Computed values

At the r2SCAN meta-GGA level, Ru-for-Rh substitution at the Σ5 (310)[001] symmetric tilt grain boundary in RhAl of CsCl type (one Rh atom replaced by solute per 0.84 nm² of GB, 1.3 Å from the boundary plane) (remark: not checked against measurements) shows a segregation energy from a substitutional site in bulk RhAl (negative if bound) of 0.65 eV.